DFT results

LaCd3InSe5 (#156) | r2SCAN | density 5.43 g/cm³ | energy above competing phases 66 meV/atom | cohesive energy 3.27 eV/atom